First-principles data

crystal	symmetry	case	method	remark	formation energy [eV per atom]
PaPt3	P63/mmc	-	DFT-LDA	doubtful: it includes the strain energy of another functional's geometry	-1.00
TaNiAl2	I-4m2	-	DFT-LDA	-	-0.22
TiPtSe2STe	-	sheet	DFT (PBEsol)	-	-0.69
monoclinic Hf<sub>4</sub>CN<sub>3</sub>	C2/m, monoclinic	-	DFT (r2SCAN)	-	-1.84
orthorhombic CdZn<sub>2</sub>S<sub>2</sub>Se	Imm2, orthorhombic	-	DFT (PBE)	-	-0.72
PtIrPd2Ge2Si2	Pm	-	MACE-MPA-0 (machine-learned potential)	-	-0.52
Sc2AlGaO6	R3	-	DFT (PBE)	-	-2.91
hexagonal LaPt<sub>5</sub>	P6/mmm, hexagonal	-	DFT (PBE)	doubtful: it includes the strain energy of another functional's geometry	-0.72